Compound	Symmetry	System	Functional	Remark	Result
marcasite-type FeP2	Pnnm	-	r2SCAN	-	harmonic average of the effective mass of holes over crystal directions 1.637 m_e
ordered ZnSe$_{0.4}$Te$_{0.6}$	Cm	-	r2SCAN	-	harmonic average of the effective mass of holes over crystal directions 0.255 m_e
Sr2PbZrO6	P4/mmm	-	PBEsol	doubtful	harmonic average of the effective mass of holes over crystal directions 0.649 m_e
Sn2OF2	C2/m	+1% biaxial strain in the (001) plane, other dimensions held	LDA	doubtful: the k-points may have missed a band edge, or a crossing of bands	harmonic average of the effective mass of holes over crystal directions 1.046 m_e
ordered Ge$_2$Sn$_{0.5}$Si$_{0.5}$N$_4$	R3m	(0001)-plane biaxial strain: +1%	PBEsol	-	harmonic average of the effective mass of holes over crystal directions 0.741 m_e; strain energy 3.363 meV atom⁻¹; mean in-plane stress σ$_∥$ (positive = tensile) 5.436 GPa
GeBi$_2$Te$_4$	R$\bar{3}$m	(0001)-plane biaxial strain: +1%	LDA	-	harmonic average of the effective mass of holes over crystal directions 0.048 m_e; strain energy 1.534 meV atom⁻¹; mean in-plane stress σ$_∥$ (positive = tensile) 0.771 GPa
Pb2ZrTiO6	Pmm2	-	r²SCAN+rVV10	doubtful	harmonic average of the effective mass of holes over crystal directions 0.578 m_e
ordered In$_{0.25}$Ga$_{0.75}$P	R3m	-	PBEsol	-	harmonic average of the effective mass of holes over crystal directions 0.223 m_e
Mg$_3$CdZn$_2$O$_6$	P3m1	at a pressure of 5 GPa	PBEsol	doubtful	harmonic average of the effective mass of holes over crystal directions 1.146 m_e
In$_4$SiO$_8$	C2/m	at a pressure of 1.5 GPa	rev-vdW-DF2	doubtful	harmonic average of the effective mass of holes over crystal directions 3.523 m_e
InGaSe$_3$	C2/m	-	PBEsol	-	harmonic average of the effective mass of holes over crystal directions 0.538 m_e
ordered LiTa$_{0.5}$Nb$_{0.5}$O$_3$	R$\bar{3}$	-	PBEsol	-	harmonic average of the effective mass of holes over crystal directions 1.671 m_e
ScCu$_2$AlO$_4$	P$\bar{3}$m1	-	PBEsol	doubtful	harmonic average of the effective mass of holes over crystal directions 1.553 m_e
ordered Mg$_{0.4}$Cd$_{0.6}$S$_{0.2}$Te$_{0.8}$	Cm	-2.4% uniaxial strain parallel to [010]	PBE	doubtful	harmonic average of the effective mass of holes over crystal directions 0.532 m_e
In2TeSe	Cm	-2.4% uniaxial strain along [100]	PBE+D3(BJ)	-	harmonic average of the effective mass of holes over crystal directions 0.123 m_e; strain energy 2.789 meV atom⁻¹; uniaxial tensile stress (negative in compression) -1.137 GPa
SnSi$_2$	Imm2	[010]–[001] shear strain: +1.12%	rev-vdW-DF2	-	harmonic average of the effective mass of holes over crystal directions 0.128 m_e; strain energy 0.532 meV atom⁻¹; shear component of the stress tensor 0.603 GPa